First-principles data

## CdHg2ZnTe4 (space group P-4m2)
B1WC results
theoretical Eg^dir: 0.674 eV